First-principles data

Calculations on Bi4S7Sr (Cm) with r²SCAN+rVV10 (remark: without LO-TO splitting) yield an ω_max(Γ) of 291 cm-1.
Calculations on positive charge carriers (holes) in PZT 75/25 (Pb4Zr3TiO12) (Cm) with HSE06 + spin-orbit coupling yield a S at carrier concentration 1e+18 cm⁻³ and T = 300 K of 556 μV K⁻¹, a S at carrier concentration 1e+19 cm⁻³ and T = 300 K of 359 μV K⁻¹, a S at carrier concentration 1e+20 cm⁻³ and T = 300 K of 173 μV K⁻¹ and a S at carrier concentration 1e+21 cm⁻³ and T = 300 K of 63 μV K⁻¹.
With r²SCAN and r²SCAN+rVV10, we obtain for GeP4Sr4 (P42/nmc) an optical dielectric constant of 7.78, an ionic dielectric constant of 7.97, an optical refractive index of 2.79, a n_max − n_min of 0.048, a reflectance in the transparent region below the gap of 0.223 and an electronic contribution to the polarizability of 40.3 Å³ per formula unit.
With r2SCAN, we obtain for Cu2InTm2 (P4/mbm) a Tc for a Coulomb pseudopotential of 0.10 with 4f moments neglected of 2.0 K and a Tc for a Coulomb pseudopotential of 0.16 with 4f moments neglected of 0.76 K.
Calculations on free carriers (electrons) in chalcopyrite zinc silicon phosphide with r²SCAN + spin-orbit coupling yield a S at carrier concentration 1e+18 cm⁻³ and T = 900 K of -645 μV K⁻¹, a S at carrier concentration 1e+19 cm⁻³ and T = 900 K of -448 μV K⁻¹, a S at carrier concentration 1e+20 cm⁻³ and T = 900 K of -257 μV K⁻¹ and a S at carrier concentration 1e+21 cm⁻³ and T = 900 K of -103 μV K⁻¹.
With r2SCAN, we obtain for Ti3P-type SiTa3 (at 300 K) (remark: metallic, and in good metals electrons carry most of the heat; the lattice part leaves out scattering by electrons, so may be too high) a Wiedemann–Franz estimate of the electron thermal conductivity in PBEsol at room temperature of 5.5 W/m-K, a lattice thermal conductivity κ_L in the a direction of 11 W/m-K, a lattice thermal conductivity along [010] of 11 W/m-K and a κ_L,c of 13 W/m-K.
Calculations on In3La2Te6Y (C2/m) with r²SCAN+rVV10 (remark: without LO-TO splitting) yield an ω_max(Γ) of 157 cm-1.
Calculations on CrF6Ga (R-3) with r²SCAN+U (remark: without LO-TO splitting) yield an ω_max(Γ) of 657 cm-1.
With r2SCAN, we obtain for Nb3Ru4Cu (I4/mmm) an unscreened plasma energy ħω_pl of 2.8 eV, an rms Fermi velocity √⟨v_F²⟩ of 0.35 ×10⁶ m/s, a density of states at the Fermi level for both spins of 0.37 per eV per atom, an electron–phonon mass-enhancement parameter λ of 0.50, an electron–phonon transport coupling constant λ_tr of 0.34 and a median phonon energy weighted by α_tr²F(ω)/ω of 19 meV.
Calculations on free carriers (electrons) in BaH3NaPd (P63/mmc) with r²SCAN + spin-orbit coupling yield a S at carrier concentration 1e+18 cm⁻³ and T = 900 K of -763 μV K⁻¹, a S at carrier concentration 1e+19 cm⁻³ and T = 900 K of -565 μV K⁻¹, a S at carrier concentration 1e+20 cm⁻³ and T = 900 K of -367 μV K⁻¹ and a S at carrier concentration 1e+21 cm⁻³ and T = 900 K of -176 μV K⁻¹.
Calculations on AlCrO6Sn (P42nm) with r²SCAN+U yield an average self-force constant of Al of 249 N/m, an average self-force constant of Cr of 383 N/m, an average self-force constant of Sn of 387 N/m and an average self-force constant of O of 238 N/m.
Calculations on AsSr2 (I4/mmm) with r²SCAN+rVV10 yield a one-dimensional r.m.s. amplitude of vibration of strontium atoms at 0 K of 0.049 Å and a one-dimensional r.m.s. amplitude of vibration of arsenic atoms at 0 K of 0.048 Å.
Calculations on BaMn2O3 (Immm) (at 300 K) with r²SCAN+U yield a lattice thermal conductivity κ_L in the a direction of 4.2 W/m-K, a lattice thermal conductivity along [010] of 5.6 W/m-K and a κ_L,c of 4.7 W/m-K.
With r²SCAN + spin-orbit coupling, we obtain for free carriers (electrons) in Hf2O7Sr3 (Ccce) a highest power factor normalised by the relaxation time at room temperature of 11 ×10¹⁰ W/(m K² s), a highest power factor normalised by the relaxation time at 600 K of 34 ×10¹⁰ W/(m K² s) and a highest power factor normalised by the relaxation time at 900 K of 62 ×10¹⁰ W/(m K² s).
Calculations on O9Pt3Sr2 (I23) with r2SCAN yield a one-dimensional r.m.s. amplitude of vibration of strontium atoms at 298 K of 0.100 Å, a one-dimensional r.m.s. amplitude of vibration of platinum atoms at 298 K of 0.060 Å and a one-dimensional r.m.s. amplitude of vibration of oxygen atoms at 298 K of 0.081 Å.
Calculations on beta-zinc tetraborate (at 600 K) with r2SCAN yield a heat-carrier mean free path (median) of 32 nm, a median v_g of heat-carrying phonons of 5.1 km/s and a thermal-conductivity-weighted median phonon lifetime of 5.9 ps.